r²SCAN+rVV10 gives the rock salt-type MgO (110)–Al (111) interface a spacing of 2.25 Å.
r²SCAN+rVV10 predicts that the ZrO2 (−111) (baddeleyite type)–CoAl (110) interface has a spacing of 1.37 Å.
r²SCAN+rVV10 predicts that the scheelite-type LiYF4 (112)–Pd (111) interface has a spacing of 2.17 Å.
r²SCAN+rVV10 predicts that the BN (0001) (layered boron nitride type)–Ti (0001) interface has a spacing of 1.89 Å.
r²SCAN+rVV10 predicts that the Sr-terminated orthorhombic perovskite-type SrZrO3 (010)–Ag (111) interface has a spacing of 2.68 Å.
r²SCAN+rVV10 predicts that the Al2O3 (01−12) (corundum type)–TiN (001) interface has a spacing of 2.16 Å.
r²SCAN+rVV10 gives Au(111) on Ca-ended CaTiO3(010) (orthorhombic perovskite structure) a spacing of 2.57 Å.
r²SCAN+rVV10 gives the rutile-type SnO2 (110)–AgMg (110) interface a spacing of 1.38 Å.
r²SCAN+rVV10 predicts that the MnP-type PtSi (210)–CuPd (110) interface has a spacing of 1.52 Å.
r²SCAN+rVV10 predicts that the sinoite-type Si2N2O (010)–Cu (111) interface has a spacing of 1.77 Å.
r²SCAN+rVV10 gives the X2 oxyorthosilicate-type Y2SiO5 (001)–Rh (001) interface a spacing of 2.03 Å.
r²SCAN+rVV10 gives the pseudobrookite-type Ta3N5 (110)–TiN (001) interface a spacing of 2.03 Å.
r²SCAN+rVV10 predicts that the TaN-terminated ε-Fe2N-type Ta2N (11−21)–Sc (0001) interface has a spacing of 2.25 Å.
r²SCAN+rVV10 predicts that the delafossite-type CuAlO2 (01−12)–Cu (001) interface has a spacing of 1.70 Å.
r²SCAN+rVV10 gives the orthorhombic perovskite-type LaInO3 (100)–Cu (001) interface a spacing of 1.67 Å.
r²SCAN+rVV10 gives the wurtzite-type BeO (11−20)–Ni (111) interface a spacing of 2.08 Å.